Simulation summary

CoYGe2 (1 0 0) [Cmcm], 10.2 Å film / DFT (PBEsol) / density of states within about 0.2 eV of the Fermi energy: 0.776 states/eV per atom
SrPt2Si [P6222], (11-20) surface, 7.2 Å film / HSE06 hybrid DFT / density of states within about 0.2 eV of the Fermi energy: 0.411 states/eV per atom
ZnCoY2 (1 1 0) [P4/mmm], 7.2 Å film / DFT (PBEsol) (remark: doubtful) / density of states within about 0.2 eV of the Fermi energy: 0.980 states/eV per atom
NiCo2Ru (11-20) [P-6m2], 5.1 Å film / r2SCAN meta-GGA / density of states within about 0.2 eV of the Fermi energy: 1.015 states/eV per atom / DOS spin polarization near E_F: -27.69 % / max. atomic spin moment m_s: 2.154 Bohr magnetons
Zr2Co2Al [P4/mbm], (100) surface, 10.3 Å film / r2SCAN+rVV10 / density of states within about 0.2 eV of the Fermi energy: 0.782 states/eV per atom
SiTe [P-3m1], two-dimensional structure, 4 layers / DFT-LDA / density of states within about 0.2 eV of the Fermi energy: 0.111 states/eV per atom
PtNi4CuAl4 [Amm2], (010) surface, 5.7 Å film / DFT (PBEsol) / density of states within about 0.2 eV of the Fermi energy: 0.594 states/eV per atom
AgAuZr2 (1 1 0) [P4mm], 7.4 Å film / r2SCAN meta-GGA / density of states within about 0.2 eV of the Fermi energy: 0.821 states/eV per atom
ZnMoZrHf [F-43m] / DFT (PBEsol) / density of states within about 0.2 eV of the Fermi energy: 0.879 states/eV per atom / avg. Fermi velocity v_F: 3.765 10⁵ m/s / polycrystalline shear modulus in the Voigt-Reuss-Hill approximation: 44.88 GPa / Young's modulus (Voigt–Reuss–Hill average): 122.1 GPa / C11: 185.2 GPa / C12: 126.0 GPa
NiRu [P3m1] / r2SCAN meta-GGA / density of states within about 0.2 eV of the Fermi energy: 1.191 states/eV per atom
Co2SrSb2 (1 0 0) [I4/mmm], 8.6 Å film / HSE06 hybrid DFT / density of states within about 0.2 eV of the Fermi energy: 0.158 states/eV per atom / DOS spin polarization near E_F: 78.43 % / max. atomic spin moment m_s: 1.805 Bohr magnetons
YAu2 [I4/mmm] / r2SCAN meta-GGA / density of states within about 0.2 eV of the Fermi energy: 0.354 states/eV per atom / avg. Fermi velocity v_F: 6.690 10⁵ m/s
Cr8Ru5 [R-3m], (10-11) surface, 7.9 Å film / mBEEF / density of states within about 0.2 eV of the Fermi energy: 1.104 states/eV per atom
AlNi5Se2 [I4/mmm] / r2SCAN+rVV10 / density of states within about 0.2 eV of the Fermi energy: 0.503 states/eV per atom
Ti2NbCN2 [I4mm], (100) surface, 7.6 Å film / HSE06 hybrid DFT / density of states within about 0.2 eV of the Fermi energy: 0.268 states/eV per atom
AgPd2La3 (11-20) [R-3c], 11.5 Å film / vdW-DF2 / density of states within about 0.2 eV of the Fermi energy: 1.067 states/eV per atom
Mo2VTi2 (0001) [R-3m], 13.5 Å film / r2SCAN meta-GGA / density of states within about 0.2 eV of the Fermi energy: 1.173 states/eV per atom
Pt5P2 (0 0 1) [C2/c], 3.7 Å film / DFT (PBEsol) (remark: doubtful) / density of states within about 0.2 eV of the Fermi energy: 0.534 states/eV per atom
Fe8Si [I4/mmm] / r2SCAN meta-GGA (remark: doubtful: it relaxed to a cell whose proportions differ from the given one's by over 8%) / density of states within about 0.2 eV of the Fermi energy: 0.612 states/eV per atom / DOS spin polarization near E_F: -42.50 % / max. atomic spin moment m_s: 2.774 Bohr magnetons
NbCuAl [I4mm], (110) surface, 8.1 Å film / r2SCAN meta-GGA / density of states within about 0.2 eV of the Fermi energy: 0.519 states/eV per atom
AlCuCo [P21/m] / r2SCAN meta-GGA / density of states within about 0.2 eV of the Fermi energy: 0.453 states/eV per atom / DOS spin polarization near E_F: -45.49 % / max. atomic spin moment m_s: 1.776 Bohr magnetons
In4Ca9 (1 0 1) [I4/m], 4.9 Å film / DFT-LDA / density of states within about 0.2 eV of the Fermi energy: 0.507 states/eV per atom
Pd5Zr3 (1 1 0) [P4/mmm], 12.2 Å film / r2SCAN meta-GGA / density of states within about 0.2 eV of the Fermi energy: 0.601 states/eV per atom
TiTa4Mo5 [P4/mmm], (101) surface, 9.4 Å film / optPBE-vdW (remark: doubtful) / density of states within about 0.2 eV of the Fermi energy: 0.944 states/eV per atom